tetragonal Ti2Co3NiAl6 (I4mm, No. 107)
functional: LDA
remark: doubtful: it includes the strain energy of another functional's geometry
alloy formation enthalpy from the P4/mmm parent compounds TiNi2Al3 and TiCo2Al3: 6.712 meV atom⁻¹